* amorphous InGaZnO4 of low density (4.75 g/cm³), Ga atom (bonded to 4 O; 3.03 Å from the defect) at interstitial H (charge -1; as H on metal; nearest metals Ga at 1.6 Å, In at 2.3 Å, Zn at 2.7 Å, Ga at 3.0 Å and Ga at 3.0 Å): HSE06 on r²SCAN geometries (remark: such values missed their lab check; a learned potential made the glass; usually not the lowest form at this charge; includes a lasting rearrangement of the glass) C_Q(⁷¹Ga) -6.1 MHz